DFT results

Calculations on the initial uptake of bis(cyclopentadienyl)nickel with no inhibitor on bare TiN(100) versus amorphous SiO2 with 4.1 OH per nm² (precursor at 10 Pa) with transition-state theory on optB88-vdW//r2SCAN+rVV10 (no better than guessing on published processes) (remark: r2SCAN+rVV10 missed its lab check on sticking probabilities; first steps on ideal surfaces, not a film's selectivity; one patch of a glass that a learned potential made; the slab has a lower form; this approach missed its lab check on selectivity; uptake on TiN(100) may be too high) yield a log10 of the uptake rate on TiN(100) over that on SiO2 (150 °C) of 3.7, a log10 of the uptake rate on TiN(100) over that on SiO2 (250 °C) of 3.7 and a log10 of the uptake rate on TiN(100) over that on SiO2 (350 °C) of 3.7.